First-principles data

Compound & Case & Method & Remark & net Ru growth per cycle at 400 °C [atoms/nm²] \\
\hline
three-step thermal ALD of ruthenium on the Ru(0001) surface with a Ru(C$_{6}$H$_{6}$)(1,3-CHD)–NH$_{3}$–H$_{2}$ pulse sequence & doses: 10 Pa for 2 s then 100 Pa for 10 s then 100 Pa for 10 s, with 5 s purges, chd: 1,3-cyclohexadiene & a mean-field microkinetic model on optB88-vdW//rev-vdW-DF2 (worse than guessing on published processes) & this model missed its lab check; the model has no sink for the precursor's carbon, so any that stays limits growth; self-limited growth, with solid C favoured; growth that counts as self-limited may still rise with the dose & 0.79 \\